First-principles data

compound & space group & theory & remark & net magnetic moment [μB/atom] \\
\hline
Cs$_{3}$F$_{2}$O$_{6}$TlV$_{2}$ & C2 & DFT (r2SCAN) & - & 0.00 \\
HfPd$_{2}$Pt & P4/mmm & DFT (r2SCAN) & - & 0.00 \\
F$_{4}$LiRh & P2$_{1}$/c & DFT (r2SCAN) & - & 0.00 \\
O$_{6}$Sc$_{2}$Sr$_{3}$ & I4/mmm & DFT (r2SCAN) & - & 0.00 \\
AsNpS & P2$_{1}$/m & DFT (r2SCAN) & the magnetic order is undecided & 1.32 \\
K2PtAs2 & Cmcm & r²SCAN+rVV10 & - & 0.00 \\
AcBrS & R-3m & r²SCAN+rVV10 & - & 0.00 \\
HfNPZn & R-3m & DFT (r2SCAN) & - & 0.00 \\
Zr2InN & P63/mmc & DFT (r2SCAN) & - & 0.00 \\
HgNbO3 & P-1 & r²SCAN+rVV10 & - & 0.00 \\
RbTe$_{2}$Y & P6$_{3}$/mmc & r²SCAN+rVV10 & - & 0.00 \\
TiReCoSi & F-43m & DFT (r2SCAN) & - & 0.00 \\
Ac$_{2}$O$_{2}$Te & I4/mmm & r²SCAN+rVV10 & - & 0.00 \\
Li2BeSiO4 & Pc & DFT (r2SCAN) & - & 0.00 \\
B$_{2}$F$_{7}$K & R-3 & DFT (r2SCAN) & - & 0.00 \\
BiO$_{2}$ & C2/c & r²SCAN+rVV10 & - & 0.00 \\
Cl$_{4}$Th & I4$_{1}$/a & r²SCAN+rVV10 & - & 0.00 \\
ScTe$_{3}$ & P2$_{1}$/m & rev-vdW-DF2 & - & 0.00 \\
AgNbO$_{7}$Se$_{2}$ & Cmcm & HSE06+D3 & - & 0.00 \\
CaP$_{2}$Si & I-42d & DFT (r2SCAN) & - & 0.00 \\
CdKP & P6$_{3}$/mmc & DFT (r2SCAN) & - & 0.00 \\
Sm$_{2}$SeF$_{4}$ & R$\bar{3}$m & DFT (r2SCAN) & 4f moments left out & 0.00 \\
double perovskite Cs$_2$NaHoCl$_6$ & - & r²SCAN+rVV10 & 4f moments left out & 0.00 \\
EuPt2Si2 & P4/nmm & DFT (r2SCAN) & - & 0.00 \\
MgMo2B2 & P4/mbm & DFT (r2SCAN) & - & 0.00 \\
Ac2AsTe & R-3m & DFT (PBEsol) & - & 0.00 \\
GaZrS2 & R-3m & r²SCAN+rVV10 & - & 0.00 \\
Cd$_{2}$IKO$_{6}$ & R3 & DFT (r2SCAN) & - & 0.00 \\
Rh$_{3}$SbTe$_{3}$ & Cm & DFT (r2SCAN) & - & 0.00 \\
Ba$_{4}$Sb$_{2}$Te & I-42d & r²SCAN+rVV10 & - & 0.00 \\
Bi$_{2}$CsF$_{7}$ & C2/c & DFT (r2SCAN) & - & 0.00 \\
O$_{3}$Rb$_{2}$Sn$_{2}$ & C2/m & DFT (r2SCAN) & - & 0.00 \\